First-principles data

PBEsol predicts that PtCuAl$_{2}$ intermetallic in P2/m ((001) plane strained biaxially by +3%) has a largest Pt–ligand distance in the first coordination shell of 2.916 Å and a (001) out-of-plane strain of -2.359 %.

PBE predicts that cobalt platinum germanide (CoPt$_{3}$Ge$_{4}$) in Pm ((010) plane strained biaxially by -1.6%) has a largest Pt–ligand distance in the first coordination shell of 3.010 Å and a (010) out-of-plane strain of 1.965 %.